{"formula": "NiN2O6", "sg": "Pa-3", "case": "neutral Ni vacancy, 36-atom cell", "xc": "DFT-PBE", "total spin moment m_s of the cell [μ_B]": 3.999, "maximum local spin moment [μ_B]": 1.179}
{"formula": "FeBi2ScO6", "sg": "R3", "case": "Al_Fe, 1/4 substitution", "xc": "DFT (LDA)", "remark": "not the ground state", "total spin moment m_s of the cell [μ_B]": 15, "maximum local spin moment [μ_B]": 4.080}
{"formula": "Al3InO6", "sg": "R3", "case": "N_O (4-fold site), x_N = 8.33%", "xc": "DFT-PBEsol", "total spin moment m_s of the cell [μ_B]": 1, "maximum local spin moment [μ_B]": 0.543}
{"formula": "zinc-blende calcium sulfide", "case": "As_S, 1/16 substitution", "xc": "WC", "total spin moment m_s of the cell [μ_B]": 1, "maximum local spin moment [μ_B]": 0.261}
{"formula": "Ga2Al2SbPAs2", "sg": "Fmm2", "case": "neutral P vacancy, 32-atom cell", "xc": "DFT (LDA)", "remark": "doubtful", "total spin moment m_s of the cell [μ_B]": 0.404, "maximum local spin moment [μ_B]": 0.108}
{"formula": "silver nitrate", "sg": "R3c", "case": "Cd_Ag, x_Cd = 25%", "xc": "DFT-PBEsol", "remark": "doubtful", "total spin moment m_s of the cell [μ_B]": 0.184, "maximum local spin moment [μ_B]": 0.036}
{"formula": "Mo2SeTe3", "sg": "P3m1", "case": "neutral V_Se, 24 atoms/cell", "xc": "HSEsol", "remark": "doubtful", "total spin moment m_s of the cell [μ_B]": 0.500, "maximum local spin moment [μ_B]": 0.189}
{"formula": "Na3BN2", "sg": "P21/c", "case": "neutral B vacancy, 24-atom cell", "xc": "revPBE", "total spin moment m_s of the cell [μ_B]": 1, "maximum local spin moment [μ_B]": 0.338}
{"formula": "nickel oxide", "sg": "R-3m", "case": "neutral V_O, 28 atoms/cell", "xc": "DFT-PBE", "remark": "doubtful", "total spin moment m_s of the cell [μ_B]": 0.000}
{"formula": "zinc-blende tin carbide", "case": "Bi_Sn, 1/16 substitution", "xc": "DFT-PBEsol", "remark": "doubtful: the moment doesn't fit the electron count, so bands are partly filled on this k-mesh", "total spin moment m_s of the cell [μ_B]": 0.704, "maximum local spin moment [μ_B]": 0.064}
{"formula": "lithium thioantimonite", "sg": "R-3", "case": "Zn_Sb, 1/4 substitution", "xc": "DFT-PBEsol", "total spin moment m_s of the cell [μ_B]": 0.903, "maximum local spin moment [μ_B]": 0.131}
{"formula": "MoW3S8", "sg": "Pmm2", "case": "neutral Mo_S (site 2 of 4), 24 atoms/cell", "xc": "rev-vdW-DF2", "total spin moment m_s of the cell [μ_B]": 2.003, "maximum local spin moment [μ_B]": 1.612}
{"formula": "Mo2S2SeTe", "sg": "P3m1", "case": "P_Te, 1/4 substitution", "xc": "DFT (LDA)", "remark": "doubtful", "total spin moment m_s of the cell [μ_B]": 0.000, "maximum local spin moment [μ_B]": 0.000}
{"formula": "LiCrPBr", "sg": "P3m1", "case": "Se substituting for Br, 1 in 9", "xc": "DFT-PBEsol", "total spin moment m_s of the cell [μ_B]": 26, "maximum local spin moment [μ_B]": 2.904}
{"formula": "VNbO5", "sg": "Cc", "case": "N_O (site 5 of 5), 1/20 substitution", "xc": "DFT-PBEsol", "total spin moment m_s of the cell [μ_B]": 1, "maximum local spin moment [μ_B]": 0.502}
{"formula": "zinc aluminate", "sg": "I41/amd", "case": "Ga_Zn, 1/4 substitution", "xc": "DFT-PBEsol", "remark": "doubtful", "total spin moment m_s of the cell [μ_B]": 0.208, "maximum local spin moment [μ_B]": 0.062}
{"formula": "rock-salt calcium selenide", "case": "As_Se, 1/16 substitution", "xc": "PBE+D3(BJ)", "remark": "doubtful: the moment doesn't fit the electron count, so bands are partly filled on this k-mesh", "total spin moment m_s of the cell [μ_B]": 0.863, "maximum local spin moment [μ_B]": 0.580}
{"formula": "SnGeS4", "sg": "P-3m1", "case": "P_S (next to 3 Ge), 1/16 substitution", "xc": "DFT-r2SCAN", "total spin moment m_s of the cell [μ_B]": 0.994, "maximum local spin moment [μ_B]": 0.280}
{"formula": "cubic barium fluoride", "sg": "Fm-3m", "case": "neutral Li_i, 24 atoms/cell", "xc": "WC", "total spin moment m_s of the cell [μ_B]": 1, "maximum local spin moment [μ_B]": 0.031}
{"formula": "yttrium niobate", "sg": "P2/c", "case": "neutral H_i, 24 atoms/cell", "xc": "DFT-PBEsol", "total spin moment m_s of the cell [μ_B]": 0.994, "maximum local spin moment [μ_B]": 0.501}
{"formula": "half-Heusler NiScSb", "case": "neutral V_Sb, 48 atoms/cell", "xc": "DFT-PBEsol", "remark": "doubtful", "total spin moment m_s of the cell [μ_B]": 0.325, "maximum local spin moment [μ_B]": 0.015}
{"formula": "Ga2S2Te", "sg": "I41md", "case": "Zn_Ga, x_Zn = 25%", "xc": "DFT-PBEsol", "remark": "doubtful: the moment doesn't fit the electron count, so bands are partly filled on this k-mesh", "total spin moment m_s of the cell [μ_B]": 0.783, "maximum local spin moment [μ_B]": 0.171}
{"formula": "Cs4AgAu3O4", "sg": "Fmm2", "case": "Pb substituting for Au (site 1 of 2), 1 in 9", "xc": "DFT-r2SCAN", "total spin moment m_s of the cell [μ_B]": 1, "maximum local spin moment [μ_B]": 0.049}
{"formula": "Zn6S4SeTe", "sg": "P3m1", "case": "Sb_Te, 1/4 substitution", "xc": "DFT-PBEsol", "remark": "doubtful: the moment doesn't fit the electron count, so bands are partly filled on this k-mesh", "total spin moment m_s of the cell [μ_B]": 0.556, "maximum local spin moment [μ_B]": 0.115}
{"formula": "In2GaAlP4", "sg": "P3m1", "case": "Ge substituting for Ga, 1 in 4", "xc": "DFT-PBE", "remark": "doubtful: the moment doesn't fit the electron count, so bands are partly filled on this k-mesh", "total spin moment m_s of the cell [μ_B]": 0.560, "maximum local spin moment [μ_B]": 0.071}
{"formula": "InAl2N3", "sg": "P3m1", "case": "Pb substituting for Al (site 2 of 4), 25% Pb", "xc": "SCAN", "total spin moment m_s of the cell [μ_B]": 0.975, "maximum local spin moment [μ_B]": 0.405}
{"formula": "spinel iron chromium sulfide", "sg": "Fd-3m", "case": "neutral V_Cr, 28 atoms/cell", "xc": "HSE03", "total spin moment m_s of the cell [μ_B]": 2, "maximum local spin moment [μ_B]": 3.678}
{"formula": "Cs2ClBr", "sg": "R-3m", "case": "Se_Br, 1/7 substitution", "xc": "PBEsol+D3(BJ)", "total spin moment m_s of the cell [μ_B]": 1, "maximum local spin moment [μ_B]": 0.849}
{"formula": "orthorhombic MgSiN2", "sg": "Pna21", "case": "C substituting for N (site 1 of 2), 1 in 16", "xc": "DFT (LDA)", "total spin moment m_s of the cell [μ_B]": 0.999, "maximum local spin moment [μ_B]": 0.294}
{"formula": "Mo3WSe8", "sg": "Pmm2", "case": "Fe_Mo (site 2 of 3), 1/6 substitution", "xc": "PBE+D3(BJ)", "total spin moment m_s of the cell [μ_B]": 2.001, "maximum local spin moment [μ_B]": 1.894}
{"formula": "NaMnAs", "sg": "P4/nmm", "case": "neutral Na-on-As antisite, 24-atom cell", "xc": "DFT (LDA)", "total spin moment m_s of the cell [μ_B]": 0.000, "maximum local spin moment [μ_B]": 3.891}
{"formula": "α-AlF3", "sg": "R-3c", "case": "neutral F interstitial, 32-atom cell", "xc": "DFT (LDA)", "total spin moment m_s of the cell [μ_B]": 1, "maximum local spin moment [μ_B]": 0.562}